We ran PBE on Ga₅AlAs₆ (gallium aluminum arsenide) in Cm and found that its average distance from the As site to its 4 nearest neighbors is 2.489 angstrom.

When a 2D sheet of SnO (tin oxide) (ε = +4% along the shortest lattice translation, zero transverse strain) is calculated with PBEsol, the ionization energy is 5.36 eV.

We ran WC on intermetallic Ru₄Ir₃ in P3m1 (at a pressure of 12 GPa) and found that its near-Fermi-level density of states (DOS, window half-width ≈ 0.4 eV) is 0.830 states/eV per atom.

We ran PET-OMat-S (machine-learned potential) on Mg₂SeTe in R3m and found that its elastic stiffness constant C44 is 11.05 GPa, its Poisson's ratio (Voigt–Reuss–Hill average) is 0.349, its speed of sound (longitudinal, polycrystalline) is 4.049 km/s, its vt (polycrystal) is 1.949 km/s and its Debye temperature from elastic constants is 208.5 K.

We ran PBEsol+D3(BJ) on 3C-SiC in F-43m (+1% biaxial strain in the (111) plane) and found that its theoretical energy gap is 1.20 eV. In the lab, unstrained SiC (3C, F-43m) shows a band gap of 2.2 eV (bulk).

When ScSr2VO6 in P4/mmm (at 4 GPa) is calculated with CHGNet 0.3.0 (machine-learned potential), the atomic volume is 12.4 Å³/atom.

We ran r2SCAN on YScInN3 in Imm2 and found that its theoretical Eg^dir is 1.968 eV.

We ran MACE-MPA-0 (machine-learned potential) on HgZnSTe in R3m and found that its bulk modulus is 37 GPa.